Computed values

| crystal | theory | remark | result | experimental value |
|---|---|---|---|---|
| tetragonal GeO<sub>2</sub>(110)/rhombohedral MoS<sub>2</sub>(0001) heterojunction | r²SCAN+rVV10 with HSE06 band edges | - | valence band offset of GeO<sub>2</sub> with respect to MoS<sub>2</sub> -3.74 eV; conduction band offset of GeO<sub>2</sub> with respect to MoS<sub>2</sub> -1.40 eV | - |
| P-4m2 AlInAs2(100) [zincblende (110)] on Cm InGa3N4(010) [wurtzite (11-20)] | r²SCAN+rVV10 with HSE06 band edges | - | valence band offset of AlInAs<sub>2</sub> with respect to InGa<sub>3</sub>N<sub>4</sub> 1.04 eV; conduction band offset of AlInAs<sub>2</sub> with respect to InGa<sub>3</sub>N<sub>4</sub> 0.25 eV | - |
| monolayer PtS2 on HfSiS | r²SCAN+rVV10 with HSE06 band edges | this method failed a lab check: a barrier's change between two contacts, against spectra | Schottky barrier to the conduction band 0.647 eV; Schottky barrier to the valence band 2.004 eV | - |
| InAs/GaP0.0625Sb0.9375 on InAs(001) | HSE06+SOC | - | conduction band offset of GaP<sub>0.0625</sub>Sb<sub>0.9375</sub> with respect to InAs 0.829 eV; valence band offset of InAs with respect to GaP<sub>0.0625</sub>Sb<sub>0.9375</sub> -0.550 eV; calculated band gap of InAs 0.300 eV; calculated band gap of GaP<sub>0.0625</sub>Sb<sub>0.9375</sub> 0.579 eV | - |
| 6H-SiC(0001)–Mo interface | r²SCAN with HSE06 band edges | this method failed its lab check | Schottky barrier to the conduction band 0.60 eV; Schottky barrier to the valence band 2.31 eV | Mo on SiC (6H): Schottky barrier for electrons 0.7 eV (300 K, n-type, C-V), Schottky barrier for holes 1.6 eV (300 K, p-type, I-V) |
| a-La<sub>0.9</sub>Zr<sub>0.1</sub>O<sub>1.13</sub>N<sub>0.28</sub>/GaN | r²SCAN with hybrid band edges | a learned potential made the glass | hole barrier height -0.65 eV | - |
| Fm-3m HfC(100) on P63/mmc Nb4AlC3(0001) | r²SCAN+rVV10 | - | work per unit area to separate the interface into two free surfaces 3.37 J/m2; shortest film–substrate distance 2.37 Å; work function of HfC minus that of Nb<sub>4</sub>AlC<sub>3</sub> -0.43 eV | - |
| largely disordered Tl/a-HfO<sub>2</sub> gate stack, with 4.5 O/nm² at the interface | r²SCAN with HSE06 band edges | a learned potential made the glass; doubtful | Schottky barrier to the valence band 2.901 eV | - |
| K0.5Na0.5NbO3/BiScO3 on KSbO3(001) | a dielectric-dependent hybrid+SOC | - | valence band offset of K<sub>0.5</sub>Na<sub>0.5</sub>NbO<sub>3</sub> with respect to BiScO<sub>3</sub> -0.670 eV; calculated band gap of K<sub>0.5</sub>Na<sub>0.5</sub>NbO<sub>3</sub> 3.006 eV; calculated band gap of BiScO<sub>3</sub> 3.568 eV | - |
| Au5Sn on Ge(110) | r²SCAN | - | interfacial energy 0.38 J/m2 | - |
| CuGaS<sub>2</sub>(110) grown on GeSe(001) | r²SCAN+rVV10 | - | work per unit area to separate the interface into two free surfaces 0.42 J/m2; shortest film–substrate distance 2.40 Å; interface dipole potential step ΔV 0.81 eV | - |
| Pca21 HfO2(100) on Fm-3m ZrN(100) | r²SCAN+rVV10 | this method missed its lab check | zero-frequency relative permittivity of the film in the normal direction 18.6 | - |
| CdTe(001)–Ti<sub>2</sub>Pd interface | r²SCAN | - | interfacial energy 0.55 J/m2 | - |
| hexagonal MoTe<sub>2</sub>(0001) grown on CdTe(111)B | r²SCAN+rVV10 | - | work per unit area to separate the interface into two free surfaces 0.35 J/m2; shortest film–substrate distance 2.86 Å; interface dipole potential step ΔV -0.51 eV | - |
| a-La<sub>0.7</sub>Ga<sub>0.3</sub>O<sub>1.5</sub>/GaN | r²SCAN with hybrid band edges | a learned potential made the glass | hole barrier height 0.615 eV | - |
| a-Y<sub>0.7</sub>Sc<sub>0.3</sub>O<sub>1.09</sub>N<sub>0.27</sub>/Ge | r²SCAN with hybrid band edges | a learned potential made the glass; this method failed its lab check | electron barrier height 1.986 eV; hole barrier height 1.583 eV | - |
| ZrSi<sub>2</sub>(021) grown on InVO<sub>4</sub>(001) | r²SCAN+rVV10 | this method failed a lab check: work of separation | work per unit area to separate the interface into two free surfaces 1.59 J/m2 | - |
| Y<sub>3</sub>Ni/a-HfO<sub>2</sub> gate stack | r²SCAN | a learned potential made the glass | vacuum work function of the separated metal slab 3.044 eV | - |
| a-Al<sub>2</sub>Sr<sub>2</sub>O<sub>5</sub>/GaN | r²SCAN with hybrid band edges | a learned potential made the glass | hole barrier height 0.981 eV | - |
| TbMg(110) grown on MoP<sub>2</sub>(010) | r²SCAN+rVV10 | - | work per unit area to separate the interface into two free surfaces 2.70 J/m2; shortest film–substrate distance 2.47 Å; work function of TbMg minus that of MoP<sub>2</sub> -1.22 eV | - |
| LaGa<sub>2</sub>(10-11) grown on PtSb(10-10) | r²SCAN+rVV10 | - | work per unit area to separate the interface into two free surfaces 1.79 J/m2; shortest film–substrate distance 2.57 Å; work function of LaGa<sub>2</sub> minus that of PtSb -1.01 eV | - |
| Imm2 Cu2GeTe3(101) on P-3m1 HfSe2(0001) | r²SCAN+rVV10 | this method failed a lab check: work of separation | work per unit area to separate the interface into two free surfaces 0.35 J/m2 | - |
| Lu on 4H-SiC(000-1) | r²SCAN with HSE06 band edges | this method failed its lab check | Schottky barrier to the conduction band 1.44 eV; Schottky barrier to the valence band 1.69 eV | - |
| CoPt(001)/Si<sub>3</sub>Ge(110) [diamond structure (100)] interface | r²SCAN+rVV10 with HSE06 band edges | this method failed a lab check: a barrier's change between two metals on one substrate | Schottky barrier to the conduction band 0.22 eV; Schottky barrier to the valence band 0.60 eV | - |